DFT results

formula  symmetry  case  theory  remark  result
gaseous SnF2Br2  -  name: dibromodifluorotin  ωB97M-V//ωB97X-D3(BJ)  -  E(cation//cation) − E(cation//neutral) -0.64 eV; E(anion, optimized) − E(anion, neutral geometry) -1.18 eV
Y3Ni7B2  P63/mmc  r2SCAN structure  PBEsol  -  product of bulk resistivity and electron mean free path for current along a, with constant mean free path 20.7 ×10⁻¹⁶ Ω m²; product of bulk resistivity and electron mean free path for current along c, with constant mean free path 19.0 ×10⁻¹⁶ Ω m²; product of bulk resistivity and electron mean free path ρ_0λ (constant λ, conductivity averaged over directions) 20.1 ×10⁻¹⁶ Ω m²
free-standing HfO2 slab (parent phase: monoclinic P21/c, orientation: (111), cation layers: 5)  -  with 1 × (3 O replaced by 2 N) on each face per 49 Å² cell  r2SCAN on r2SCAN+rVV10 geometries  not checked against measurements  E_surf (mean of both faces, relative to the crystal and free NH3 and H2O at 0 K) 3.3 J/m2; relative energy ΔE with the bulk m-phase (P21/c) and isolated NH3 and H2O at 0 K as reference states 995.7 meV per cation; formation energy from the clean slab per 2 N substituted for 3 O (NH3 consumed, H2O released, negative if exothermic) 5.447 eV; absolute difference in E_vac between the top and bottom surfaces 0.00 eV
SiH4 adsorbed on β-Si3N4(0001) carrying 6.0 Cl atoms and 6.0 NH groups per square nanometre  -  coverage 0.67 per nm², intact  rev-vdW-DF2//r2SCAN+rVV10  not checked against measurements  ΔE_ads (negative means binding) -0.14 eV